DFT results

- the gas-phase reaction CoCp(CO) + Si(CH3)(OSiH3)3 → Co(Si(OSiH3)3)(CH3)Cp(CO), second reactant: a molecular model of a methyl; surface modeled: a low-k organosilicate: ωB97X-D3(BJ) (remark: a species has a lower, rearranged form; a species is a high-lying singlet, not what would really form) Hirshfeld charge on the Co in the product 0.02 e
- beta-trisilicon tetranitride, Re on the Si site, M<sub>tot</sub> = 1 μ_B at q = -4, M<sub>tot</sub> = 2 μ_B at q = -5, metastable state at q = -5: HISS (remark: one charge is never the lowest (negative U); an unsure charge correction; such values missed their lab check) emission width at 0 K (hole capture at charge -5) 0.52 eV
- the reaction Al(acac)Cl2* → Al(acac)Cl* + Cl* on Al-terminated θ-CuAl2(001), acac: acetylacetonate: optB88-vdW//rev-vdW-DF2 (remark: the same calculation in rev-vdW-DF2 missed its lab check; an adsorbate has partly split) activation barrier from the adsorbed reactant 0.30 eV
- alpha-quartz silicon(IV) oxide, complex of the Li interstitial and C on the Si site, charge 0, C1 symmetry, local vibrational mode: the highest of 3, mainly a stretch of O-C: HSE06 at r²SCAN's lattice (remark: its lab check passed, but had no case like this) harmonic wavenumber 1382 cm-1
- gaseous GeF4(C2H4): PBE0-D3(BJ) Ge-F distance (centre to ligand) 1.688 Å, shortest Ge-C distance (centre to ligand) 3.421 Å, longest Ge-C distance (centre to ligand) 3.427 Å, intrinsic atomic orbital charge on the central Ge 2.03 e, Bader charge on the central Ge 2.73 e
- bare amorphous HfO2, etch step PF3(g) → F (on 1 Hf) + PF2 (on 1 O) (PF3 breaking its P-F bond), 1.19 nm² cell: rev-vdW-DF2//r²SCAN+rVV10 (remark: not checked against measurements; one patch of a glass that a learned potential made) adsorption energy before reaction (negative if bound) -0.69 eV, reaction energy (from the separated reactants to the product) -1.85 eV
- pristine rhodium (111) substrate, Zr atom (bonded to 3 N and 5 C) of intact adsorbed ZrCp(NMe2)3, at a coverage of 1.01/nm²: r²SCAN ΔSCF on r²SCAN+rVV10 geometries (remark: its lab check passed, but had no case like this; its calibration, in a metal, may not carry over; less sure for a transition metal in a compound) core-level Zr 3d5/2 binding energy (from the Fermi level, calibrated to one measured line) 180.61 eV
- amorphous InGaO_x (In/Ga = 1/2), O atom (bonded to 1 In and 2 Ga; 3.32 Å from the defect) at an O vacancy (charge +2; the missing O was bonded to 4 In; nearest metals In at 2.0 Å, In at 2.2 Å, In at 2.5 Å, Ga at 3.2 Å and In at 3.5 Å): HSE06 on r²SCAN geometries (remark: such values missed their lab check; a learned potential made the glass; includes a lasting rearrangement of the glass; the sign means little, as η is near 1) quadrupole coupling C_Q of ¹⁷O 4.49 MHz